Simulation summary

Rb2SnO2 in P212121, electrons / HSE06+SOC / Seebeck coefficient at 600 K (doping 1e+18 per cm³) -686 μV/K / Seebeck coefficient at 600 K (doping 1e+19 per cm³) -488 μV/K / Seebeck coefficient at 600 K (doping 1e+20 per cm³) -294 μV/K / Seebeck coefficient at 600 K (doping 1e+21 per cm³) -113 μV/K
Na3As-type sodium phosphide / r2SCAN / strongest infrared line 147 cm-1 / strongest infrared line's intensity 369 km/mol / total infrared intensity 1033 km/mol / highest polar longitudinal frequency 275 cm-1
UVO5 in Pbcm, at 300 K / r2SCAN+U / median speed (heat carriers along the best direction) 3.7 km/s / median lifetime (heat carriers along the best direction) 5.7 ps
PrAuGe in P63mc, no. 186 / HSE06 / undoped Seebeck coefficient with scattering by density of states (300 K) 63 μV/K / undoped Seebeck coefficient with scattering by density of states (600 K) 112 μV/K / undoped Seebeck coefficient with scattering by density of states (900 K) 99 μV/K